## titanium-doped Si3Ge (P-4m2) containing 7.5×10²⁰ cm⁻³ of substitutional Ti_Si (2.08% of that sublattice), ordered alloy, periodic array of neutral dopants, site beside 2 Si and 2 Ge, at the undoped r2SCAN lattice, no spin-orbit coupling
r²SCAN results
remark: not checked against measurements
mean energy of the Ti d level in the conduction band (above the valence band edge): 1.24 eV
bottom of the Ti d level in the conduction band (above the valence band edge): 0.73 eV
top of the Ti d level in the conduction band (above the valence band edge): 2.34 eV
filling of the Ti d level in the conduction band: 0.0 %
share on Ti of the Ti d level in the conduction band: 54 %